First-principles data

Crystal; Space group; Functional; Computed energy gap [eV]
ilmenite-type ZnSiO3; R-3; DD-RSH-CAM with spin-orbit coupling; 7.6